Simulation summary

Formula, Space group, Case, Method, Remark, Result
HfFeBC, P4/nmm, +1.5% biaxial strain in the (001) plane, DFT-r2SCAN, not the ground state, mean density of states in a window of roughly ±0.2 eV centred on EF 0.383 states/eV per atom; spin polarization P close to the Fermi level -17.85 %; maximum atom-resolved spin moment 1.898 μB
TiRhCu4, F-43m, -, DFT-r2SCAN, -, enthalpy of formation -0.19 eV/atom